Crystal & Space group & Case & Method & Remark & Defect formation energy [eV] \\
\hline
NbRh$_2$Zn & I4/mmm, No. 139 & V$_{Rh}^{×}$, 32-atom supercell, referenced to the pure elements & r2SCAN+SOC & doubtful: it includes the strain energy of another functional's geometry & 2.62 \\
HfFe$_4$Al & F$\bar{4}$3m, No. 216 & V$_{Fe}^{×}$, 24-atom supercell, referenced to the pure elements & SevenNet-l3i5 (machine-learned potential) & - & 1.44 \\
ThSiSe & I4/mmm, No. 139 & V$_{Se}^{×}$, 30-atom supercell, referenced to the pure elements & PET-MAD-S 1.6 (machine-learned potential) & - & 4.97 \\
ordered In$_{0.25}$Ga$_{0.75}$P$_{0.5}$As$_{0.5}$ & R3m, No. 160 & As$_{i}^{×}$, 48-atom supercell, referenced to the pure elements & r2SCAN & - & 3.47 \\
ordered Sn$_{0.6}$Si$_{0.4}$ & Imma, No. 74 & Sn$_{Si}^{×}$ (site 1 of 2), 30-atom simulation cell, Sn-rich chemical potentials & r2SCAN & - & 0.10 \\
BaPt$_2$As$_2$ & I4/mmm, No. 139 & As$_{Pt}^{×}$ (4-fold site), 30-atom supercell, referenced to the pure elements & MACE-MPA-0 (machine-learned potential) & - & 0.57 \\
NaIn$_2$BiI$_6$ & R3, No. 146 & Na$_{In}^{×}$ (site 1 of 2), 30-atom supercell, referenced to the pure elements & PBEsol & - & -1.68 \\
W3MoC2 & P2/m & neutral H interstitial, 36-atom cell, from the pure elements & PBEsol & - & 0.26 \\